{"formula": "gaseous IrCl(NH2)⁺", "case": "cation of: amidochloroiridium", "xc": "ωB97M-V//ωB97X-D3(BJ)", "ground-state multiplicity": 3}